1. Pd8Ga2Te (Immm): r2SCAN CIE L* 82, CIELAB a* -2, b* value 5, CIELAB chroma C* 5